{"compound": "ZrPtSe2Te2", "space_group": "Cm", "system": "two-dimensional structure, thickness of 2 layers", "method": "r²SCAN+D3(BJ)", "energy of cleavage [J/m2]": 0.39}
{"compound": "Ag2CuSnTe4", "space_group": "I-42m", "method": "r²SCAN", "lowest optical phonon frequency at Γ (imaginary shown as negative) [cm^-1]": 44.19}
{"compound": "Ti3Se", "space_group": "I-4", "system": "(100) facet, 10.1 Å thick", "method": "r²SCAN", "average nearest-neighbor distance [Å]": 2.561, "slab thickness between the outermost nuclei [Å]": 9.648, "closest atom–atom distance [Å]": 2.493}
{"compound": "Ca4MgAg", "space_group": "P4/mmm", "system": "neutral interstitial Ca (Ca_{i}), 24-site supercell, all Δμ = 0 relative to the elemental phases", "method": "r²SCAN+SOC", "remark": "doubtful: it includes the strain energy of another functional's geometry", "formation enthalpy [eV]": 2.07}